Computed values

* hydrogen substituting for oxygen (H_O) in amorphous InGaZnO4 generated with a cooling rate of 270 K/ps, mean over 3 sites with 2 In + 1 Ga + 1 Zn around the site: HSE06 (remark: a learned potential made the glass; not checked against measurements; in r2SCAN it would probably ionise first at some sites) minimum barrier for a single hop converting M–H to hydroxyl, q = +1 1.12 eV, lowest single-jump barrier, M–H → M′–H, charge +1 1.81 eV